Simulation summary

At the r2SCAN level, a (100)-oriented MgLaZnIn2 surface (I-4m2, tetragonal) (thickness t = 6.7 Å) shows a surface energy γ of 1.01 J m⁻².
At the PBEsol level, a (100)-oriented Y2RuF2 surface (I4/mmm, tetragonal) (thickness t = 7.0 Å) shows a surface energy γ of 1.22 J m⁻².
According to r2SCAN, a (101)-oriented Sc5Ag4Zn surface (P4/mmm, tetragonal) (thickness t = 6.6 Å) has a surface energy γ of 1.46 J m⁻².
At the PBEsol level, a (100)-oriented LaGa3 surface (C2/m, monoclinic) (thickness t = 10.9 Å) shows a surface energy γ of 0.98 J m⁻².
According to HISS, a (010)-oriented Y5SiSe5 surface (C2/m, monoclinic) (thickness t = 8.5 Å) (remark: doubtful: it includes the strain energy of another functional's geometry) has a surface energy γ of 0.59 J m⁻².
At the PBEsol level, a (110)-oriented Sc2IrAl surface (P4/mmm, tetragonal) (thickness t = 7.0 Å) shows a surface energy γ of 1.59 J m⁻².
According to MACE-MPA-0 (machine-learned potential), the (0001) surface of NbAu4 (R-3m) (11.9 Å film) has a surface energy γ of 0.63 J m⁻².
According to PBEsol, a (010)-oriented PtPdSi2 surface (P21/m, monoclinic) (thickness t = 7.1 Å) has a surface energy γ of 1.69 J m⁻².
According to PBEsol, a (100)-oriented BaCdAsF surface (P4/nmm, tetragonal) (thickness t = 10.9 Å) has a surface energy γ of 0.68 J m⁻².
At the PBEsol level, a (010)-oriented Ba2CaNbO6 surface (C2/m, monoclinic) (thickness t = 8.9 Å) shows a surface energy γ of 0.98 J m⁻².
At the PBEsol level, the (110) surface of Rb3BAs2 (C2/c) (6.5 Å film) shows a surface energy γ of 0.21 J m⁻².
At the r2SCAN level, a (110)-oriented ZrAuGa surface (Pnma, orthorhombic) (thickness t = 5.2 Å) shows a surface energy γ of 1.57 J m⁻².
At the r2SCAN level, the (100) surface of Fe4CoPt3 (I4/mmm) (5.6 Å film) shows a surface energy γ of 2.30 J m⁻².
According to MS1, the (001) surface of CoPt (P4/nmm) (14.4 Å film) (remark: doubtful: it includes the strain energy of another functional's geometry) has a surface energy γ of 2.09 J m⁻².
At the r2SCAN+SOC level, a (010)-oriented Sr3In4Ga2 surface (C2/m, monoclinic) (thickness t = 4.9 Å) (remark: doubtful: it includes the strain energy of another functional's geometry) shows a surface energy γ of 0.73 J m⁻².
According to r2SCAN+SOC, a (001)-oriented Ba3Ag2Sn2 surface (C2/m, monoclinic) (thickness t = 7.8 Å) (remark: doubtful: it includes the strain energy of another functional's geometry) has a surface energy γ of 0.61 J m⁻².
At the PBEsol level, a (010)-oriented MgCdSeTe surface (Cc, monoclinic) (thickness t = 4.4 Å) shows a surface energy γ of 0.29 J m⁻².
According to LDA, a (110)-oriented RhPt3 surface (P4/mmm, tetragonal) (thickness t = 7.8 Å) (remark: doubtful: it includes the strain energy of another functional's geometry) has a surface energy γ of 2.56 J m⁻².
At the PBEsol level, the (100) surface of CaCu2GeS4 (I-42m) (5.8 Å film) shows a surface energy γ of 0.67 J m⁻².
According to r2SCAN+SOC, the (110) surface of MoPAs (C2/m) (8.9 Å film) (remark: doubtful: it includes the strain energy of another functional's geometry) has a surface energy γ of 1.30 J m⁻².
At the PET-OMAD-S (machine-learned potential) level, a (001)-oriented BaPtAl2 surface (Cmcm, orthorhombic) (thickness t = 11.0 Å) shows a surface energy γ of 0.97 J m⁻².
At the PBEsol level, the (11-20) surface of CdHgZnTe3 (P3m1) (9.0 Å film) shows a surface energy γ of 0.22 J m⁻².
At the HISS level, the (001) surface of InP (P42/mnm) (18.7 Å film) (remark: doubtful: it includes the strain energy of another functional's geometry) shows a surface energy γ of 0.74 J m⁻². Experimentally, InP (F-43m) has a surface energy of 0.86 J/m² ((110) face, fracture surface energy).
At the r2SCAN level, a (100)-oriented BaIrPtGa2 surface (P4/nmm, tetragonal) (thickness t = 6.6 Å) shows a surface energy γ of 1.03 J m⁻².